Simulation summary

* wurtzite GaN (space group P63mc), Mn on Ga's site next to interstitial N, charge 0, spin 5/2, about C1 symmetry, nucleus: Ga with 4 N at 1.85 to 1.92 Å, 3.62 Å from the atom with the most spin: PBEsol on HSE06 geometries (remark: a state with opposed spins is lower; not HSE06's ground state) quadrupole coupling eQVzz/h of ⁶⁹Ga 22.3 MHz, net spin on the atom (in its Voronoi cell) -0.004 electrons